compound & symmetry & theory & remark & V/N [Å³ per atom] \\
\hline
MnMg & Pm$\bar{3}$m & PET-OMat-S (machine-learned potential) & not the ground state & 17.0 \\